First-principles data

CoNiP in P4/nmm, #129; MACE-MPA-0 (machine-learned potential); elastic constant C44: 68.62 GPa; Poisson's ratio (Hill average): 0.346; longitudinal speed of sound in a polycrystal: 6.438 km/s; transverse speed of sound in a polycrystal: 3.127 km/s; elastic Debye temperature: 472.2 K